DFT results

| formula | space group | system | method | result |
|---|---|---|---|---|
| Ti5Si3N | P63/mcm | - | r2SCAN | bandwidth of hyperbolic dispersion 0.00 eV; CIELAB chroma 2; CIELAB lightness 76; colour coordinate a* 1; yellowness (b*) 1; minimum plasma energy over polarizations 2.32 eV |
| rhombohedral GaAlSb2 | R3m, #160 | - | r2SCAN+rVV10 | formation energy from the elements -0.2 eV/atom |
| FeB-type MnB | Pnma | - | r2SCAN, with independent particles | k_film(193 nm) 2.00; Re(ñ) of the film at 193 nm 1.92; thickness giving an optical density (OD) of 3 at a wavelength of 193 nm 53 nm |
| rhombohedral Sn2SeBr2 | R-3m, #166 | - | r2SCAN+rVV10 | magnetic moment per atom 0.0 μB per atom |
| tetragonal AgMnInTe3 | I-42d, #122 | - | r2SCAN | formation energy from the elements -0.4 eV/atom |
| cubic Sc2Ti2O7 | Fd-3m, #227 | - | r2SCAN+rVV10 | density ρ 4.23 g cm⁻³; energy relative to competing phases 76 meV per atom; atomisation energy per atom 7.02 eV/atom |
| orthorhombic ScB3O6 | Ibam, #72 | - | r2SCAN | bulk modulus B0 166 GPa |
| Zr2Sn3Si | Pmma | - | the bands' velocities (r2SCAN, with PBEsol's spin-orbit correction) | unscreened plasma frequency (r2SCAN, spin-orbit corrected where applicable) 2.96 eV |
| ZnNiSi2O6 | C2/c | - | r2SCAN+DMFT at 600 K with no U on the anions | photon energy at α = 5 × 10⁴ cm⁻¹ for an insulator in DMFT 5.6 eV; fraction of incident solar energy absorbed by the 200 nm insulating layer in DMFT 0.00 %; DMFT-calculated linear absorption coefficient for 633 nm light 0.0 per μm; DMFT reflectance at 633 nm 7 %; Eg (paramagnetic, DMFT optics) 3.8 eV |
| trigonal CaMg2Bi2 | P-3m1, #164 | - | AMSET without the carriers' screening of phonons (r2SCAN's bands fitted to HSE06's, with spin-orbit coupling) | p-type carrier mobility at 600 K computed with AMSET 68 cm² V⁻¹ s⁻¹; maximum p-type power factor at 600 K from AMSET 13.1 μW/(cm K²); p-type Seebeck coefficient S (10¹⁹ cm⁻³, 600 K, AMSET) 276 μV K⁻¹; figure of merit zT at 600 K and optimal hole doping, using an assumed value of κl 0.47; μh (AMSET, 600 K, second-best axis) 52 cm² V⁻¹ s⁻¹; polar optical phonon scattering rate of holes in the pure crystal at 600 K 82.7 per ps |
| SrP3 | C2/m | (20-1) surface | r2SCAN | E_surf 0.5 J/m^2 |
| rhombohedral MgPtO3 | R-3, #148 | - | r2SCAN | formation energy from the elements -1.6 eV/atom |
| tetragonal YThN2 | P4/mmm, #123 | - | r2SCAN | average volume per atom 16 Å3/atom |
| Cu3Au-type VPt3 | - | - | r2SCAN | bulk modulus B0 251 GPa |
| tetragonal Sc3InS6 | I41/amd, #141 | temperature: 600, bands: hse06, carriers: electrons, doping: 19 | AMSET without the carriers' screening of phonons (r2SCAN's bands fitted to HSE06's, with spin-orbit coupling) | Seebeck coefficient calculated with AMSET at 600 K and an electron concentration of 10¹⁹ cm⁻³ -258 μV K⁻¹; AMSET-calculated power factor (PF) at 600 K, maximised over electron concentration 3.2 μW/(cm K²); maximum n-type power factor along the best axis at 600 K (AMSET) 3.9 μW/(cm K²); AMSET n-type PF_best/PF_worst at 600 K and the optimal doping for the best axis 2.1; maximum n-type thermoelectric figure of merit at 600 K for an assumed κL 0.16 |
| YPt8As2 | C2/m | - | r2SCAN | density ρ 15.88 g cm⁻³; energy relative to competing phases 45 meV per atom; atomisation energy per atom 5.55 eV/atom; N(EF) 0.48 per eV per atom |